Computed values

According to effective-mass theory with HSE06 parameters and dopant level, in ionisation statistics, InP at strain ε = +0.5% (Mg content 2×10¹³ cm⁻³) has a freeze-out temperature of 40.9 K.